Y2PF3 [Cmmm, #65], v_{F}⁰ center (site 1 of 2), 24-atom supercell, referenced to the pure elements / r²SCAN / formation energy 6.27 eV
YSc2Al3N6 [C2/m, #12], v_{N}⁰ center (site 2 of 2), supercell of 36 atoms / vdW-DF (remark: doubtful) / calculated maximum gap around the Fermi energy 0.524 eV